HISS+SOC predicts that trigonal CaPbSO6 [P312, No. 149] has a calculated lowest direct bandgap of 4.530 eV, a Hill-averaged shear modulus G_H of 54.68 GPa, an E_Hill of 142.5 GPa, a single-crystal elastic constant C11 of 286.5 GPa, a single-crystal elastic constant C12 of 160.5 GPa and a single-crystal elastic constant C13 of 49.50 GPa.

HSE06 hybrid DFT predicts that rhombohedral CaZrO3 (calcium zirconium trioxide) [R-3c, No. 167] (lattice fixed to that of SrZrO3) has a calculated lowest direct bandgap of 5.245 eV.

HSE06 hybrid DFT gives monoclinic GaAl3As2BiSb [Cm, No. 8] a calculated lowest direct bandgap of 0.663 eV.

r2SCAN meta-GGA predicts that cubic NaLi2Sb [Fm-3m, No. 225] has a calculated lowest direct bandgap of 2.486 eV.

HSE06+D3(BJ) predicts that monoclinic SbNS2F6 [C2/m, No. 12] has a calculated lowest direct bandgap of 3.521 eV.

HSE06 hybrid DFT predicts that tetragonal AgAl3As2Te2 [P-4m2, No. 115] (-0.8% equibiaxial strain in (100)) has a calculated lowest direct bandgap of 1.592 eV.

PBE0 gives rhombohedral ordered InP0.4As0.4Sb0.2 [R3m, No. 160] a calculated lowest direct bandgap of 0.402 eV.

r2SCAN0 gives monoclinic Ga2AlTe3 [C2/m, No. 12] (uniaxial ε_[010] = +2.4%, ε_⊥ = 0) a calculated lowest direct bandgap of 2.610 eV.